First-principles data

Calculations on CsSrCdBr₅ in C2/c, #15 with r2SCAN+rVV10 yield a density-of-states mass of conduction electrons of 0.45 m₀, an effective density of states at the conduction band edge at 300 K of 7.5e+18 cm^-3, an energy separation between the two lowest conduction bands of 0.72 eV, an effective mass of holes of 4.4 m₀, a hole density-of-states effective mass of 3.7 m₀ and an effective density of states in the valence band at 300 K of 1.8e+20 cm^-3.